Calculated properties

[GGA-PBEsol] HfTiN (Pmn21): theoretical band-gap energy = 0.00 eV
[rev-vdW-DF2] boron nitride, nanosheet, parallel bilayer, N-on-N stacking (remark: doubtful): theoretical band-gap energy = 4.08 eV
[rVV10] tin disulfide, nanosheet, bilayer, 0° twist, S over deeper-lying S: theoretical band-gap energy = 1.45 eV
[GGA-PBE] monoclinic Al₃Ga₃Sb₂As₄ (Pc), (2+2) SL: theoretical band-gap energy = 0.00 eV
[PW91] orthorhombic ordered Sn₀.₅Ge₀.₅O₂ (Cmmm), (1+1) SL: theoretical band-gap energy = 1.04 eV
[rev-vdW-DF2] tungsten disulfide, nanosheet, double layer, interlayer rotation 180°, S at the W top site: theoretical band-gap energy = 1.42 eV
[HSE] CdHgSe2 (P3m1): theoretical band-gap energy = 0.29 eV
[HSE] MoS2, sheet, two layers, turned 180°, S over S: theoretical band-gap energy = 2.13 eV
[optB86b-vdW] molybdenum ditelluride, nanosheet, double layer, interlayer rotation 180°, Te at the Mo top site: theoretical band-gap energy = 0.97 eV
[LDA+SOC] trigonal InGaPSb (P3m1): theoretical band-gap energy = 0.00 eV
[HSE06@PBE] tetragonal Mg₂RbAgF₆ (P4/mmm), (2+2) SL: theoretical band-gap energy = 4.67 eV
[LDA] orthorhombic TiNbCo₂Pt₂Al₂ (Pmmm), (1+1) SL: theoretical band-gap energy = 0.00 eV